Computed values

## tetragonal LaCu<sub>2</sub>Ga<sub>2</sub> intermetallic in P4/nmm
r2SCAN-L results
computed bandgap: 0.00 eV

## Ge2S3Te in P3m1
SCAN results
computed bandgap: 0.00 eV

## C12H12Br2Cl2AuN2 in P-1, No. 2
LDA results
remark: doubtful: the cells may be in different spin or electronic states, so their differences needn't come from the stated change
computed bandgap: 0.00 eV

## trigonal TaWS<sub>3</sub>Se in P3m1
LAK results
computed bandgap: 0.00 eV